Computed values

SevenNet-0 (machine-learned potential) gives cubic ZrRuCo4 in F-43m, No. 216 (-1% biaxial strain in the (001) plane) a strain energy of 1.699 meV/atom and an average of the two in-plane principal stresses (tension taken as positive) of -2.168 GPa.

LDA predicts that Ga4NP3 in P3m1 (+2% uniaxial strain along [1-100]) has a strain energy of 2.716 meV/atom and a uniaxial normal stress (compression negative) of 2.533 GPa.

PET-OMAD-S (machine-learned potential) predicts that Y3PSb2 in P-3m1 (-0.75% biaxial strain in the (0001) plane) has a strain energy of 0.933 meV/atom and an average of the two in-plane principal stresses (tension taken as positive) of -0.755 GPa.

SevenNet-l3i5 (machine-learned potential) predicts that Heusler FeCo2Ge (-1% biaxial strain in the (110) plane) has a strain energy of 1.596 meV/atom and an average of the two in-plane principal stresses (tension taken as positive) of -2.166 GPa.

GGA-PBEsol gives GaAl3P2As2 in Amm2 (-2.4% biaxial strain in the (010) plane) a strain energy of 12.71 meV/atom and an average of the two in-plane principal stresses (tension taken as positive) of -3.983 GPa.

PET-OMat-S (machine-learned potential) predicts that monoclinic Pt3Si (-3% biaxial strain in the (100) plane, other dimensions held) has a strain energy of 42.81 meV/atom and an average of the two in-plane principal stresses (tension taken as positive) of -16.35 GPa.

rev-vdW-DF2 gives Mo4Te7Se in Cm (-3.6% biaxial strain in the (100) plane, other dimensions held) a strain energy of 36.04 meV/atom and an average of the two in-plane principal stresses (tension taken as positive) of -6.890 GPa.

PET-MAD-S 1.6 (machine-learned potential) gives rhombohedral ordered BeZnS0.5Te1.5 in R3m, No. 160 (+3.38% shear strain between [11-20] and [0001]) a strain energy of 2.526 meV/atom and a τ of 1.019 GPa.